Task: estimate the r2SCAN result for ordered Hf0.5Ti0.5Fe2 [F-43m, No. 216].
Answer: formation energy -0.24 eV per atom

Task: estimate the r2SCAN result for LaCu2In2 [I4/mmm, No. 139].
Answer: formation energy -0.38 eV per atom

Q: What does r2SCAN give for Zr5Co2Pd [I4/mcm]?
A: The formation energy is -0.28 eV per atom.

Task: estimate the r2SCAN result for AgCu2O4 [I4_1/a, No. 88].
Answer: formation energy -0.46 eV per atom

Q: What does r2SCAN give for PdCl3 [C2/c]?
A: The formation energy is -0.60 eV per atom.

Q: What does r2SCAN give for Au2P7 [C2/m]?
A: The formation energy is -0.08 eV per atom.

Task: estimate the r2SCAN result for Au4Zn3 [R-3m].
Answer: formation energy -0.17 eV per atom

Q: What does r2SCAN give for RbSr(BH4)3 [Pna21]?
A: The formation energy is -0.44 eV per atom.

Task: estimate the r2SCAN+U+rVV10 result for CuAsBrCl6 [P1, No. 1].
Answer: formation energy -0.55 eV per atom

Q: What does r2SCAN+rVV10 give for Cd3Ga2Te6 [C2]?
A: The formation energy is -0.45 eV per atom.

Task: estimate the r2SCAN result for Ba6NiAg [P-31c, No. 163].
Answer: formation energy -0.04 eV per atom

Q: What does r2SCAN+rVV10 give for Zn2GaCr3Te8 [R-3m, No. 166]?
A: The formation energy is -0.43 eV per atom.

Q: What does r2SCAN give for Sr2MgRh3Zn4 [P-4m2, No. 115]?
A: The formation energy is -0.35 eV per atom.

Q: What does r2SCAN give for Cs3Cu5O4 [P21/c]?
A: The formation energy is -0.95 eV per atom.

Task: estimate the r2SCAN result for Mg2HfRh4Ga [P4/mmm, No. 123].
Answer: formation energy -0.84 eV per atom

Q: What does r2SCAN+U give for Ba4NiTa10O30 [C2, No. 5]?
A: The formation energy is -3.24 eV per atom.

Q: What does r2SCAN give for Pd2O3 [C2/m]?
A: The formation energy is -0.50 eV per atom.

Task: estimate the r2SCAN result for Zr4AlGe [I422].
Answer: formation energy -0.60 eV per atom

Task: estimate the r2SCAN+rVV10 result for Sr8CaP6 [R-3, No. 148].
Answer: formation energy -1.25 eV per atom

Task: estimate the r2SCAN result for BiInMoO6 [P-31c, No. 163].
Answer: formation energy -1.74 eV per atom

Task: estimate the r2SCAN+rVV10 result for Cs12O3Cl5 [P-62m, No. 189].
Answer: formation energy -1.69 eV per atom

Task: estimate the r2SCAN result for Ca4GaSb [Pnma].
Answer: formation energy -0.75 eV per atom

Task: estimate the r2SCAN result for Zr3NbCu2 [P4/mmm].
Answer: formation energy -0.03 eV per atom

Task: estimate the r2SCAN result for BaHgF6 [R-3m].
Answer: formation energy -2.25 eV per atom